Computed values

Crystal	System	Method	Remark	Distance of the Fermi level below the top of the valence band when as many holes are added to the undoped host's rigid bands [eV]	DOS(E_F) of the pristine host under equivalent rigid-band hole doping [per eV per cm³]
2H-WSe2 (P63/mmc) with Sb on 2.08% of the Se sites (6.7×10²⁰ cm⁻³)	bulk layered crystal, periodic array of neutral dopants, at the undoped r2SCAN+rVV10 lattice, no spin-orbit coupling	LAK on r2SCAN+rVV10 geometries	not checked against measurements	0.300	5.2e+21